With G0W0@ωB97X-D3(BJ)//ωB97X-D3(BJ), we obtain for gaseous SiMe3(iPr) (name: isopropyltrimethylsilane) (remark: not checked against measurements) an IE of occupied level 12, numbered from the top with degenerate levels merged of 22.0 eV, an IE of occupied level 13, numbered from the top with degenerate levels merged of 22.8 eV and an IE of occupied level 14, numbered from the top with degenerate levels merged of 24.6 eV.